{"compound": "K1 Rb1 Se5", "space_group": "#8", "system": "neutral interstitial H atom, 28-atom supercell", "method": "HLE17", "calculated energy gap between occupied and unoccupied states [eV]": 0.000}